{"formula": "W", "sg": "No. 223", "case": "Mn at a substitutional site (Mn_W), the lowest of the inequivalent sites", "xc": "RPBE on r2SCAN geometries", "local magnetic moment on Mn [μ_B]": 1.57}